Computed values

MgZrRuIr (F-43m), 193Ir Mössbauer spectrum; r2SCAN; iridium isomer shift referenced to metallic iridium: 0.83 mm/s; iridium quadrupole splitting Δ: 0.00 mm/s
CoRh9Ir2 (P4/mmm), 193Ir Mössbauer spectrum; r2SCAN; iridium isomer shift referenced to metallic iridium: 0.68 mm/s
YIrGe (P4/nmm), 193Ir Mössbauer spectrum; r2SCAN; iridium isomer shift referenced to metallic iridium: -0.34 mm/s
Hf3Zr3IrBi2 (P-62m), 193Ir Mössbauer spectrum; r2SCAN; iridium isomer shift referenced to metallic iridium: 2.51 mm/s
Ti2IrS6 (C2/m), 193Ir Mössbauer spectrum; r2SCAN+rVV10; iridium isomer shift referenced to metallic iridium: -0.62 mm/s
CuPdIrS4 (Imma), 193Ir Mössbauer spectrum; r2SCAN; iridium isomer shift referenced to metallic iridium: -0.52 mm/s
Sr2RhIr (Amm2), 193Ir Mössbauer spectrum; r2SCAN; iridium isomer shift referenced to metallic iridium: 2.47 mm/s
IrZnBi (I4/mmm), 193Ir Mössbauer spectrum; r2SCAN; iridium isomer shift referenced to metallic iridium: -0.66 mm/s
Y2Zr3Ir2 (C2/m), 193Ir Mössbauer spectrum; r2SCAN; iridium isomer shift referenced to metallic iridium: 2.74 mm/s
Cr2Ni5Ir2 (P-1), 193Ir Mössbauer spectrum; r2SCAN; iridium isomer shift referenced to metallic iridium: 1.23 mm/s
IrGa3 (P42/mnm), 193Ir Mössbauer spectrum; r2SCAN; iridium isomer shift referenced to metallic iridium: -0.46 mm/s
YScIr2 (Cmmm), 193Ir Mössbauer spectrum; r2SCAN; iridium isomer shift referenced to metallic iridium: 1.18 mm/s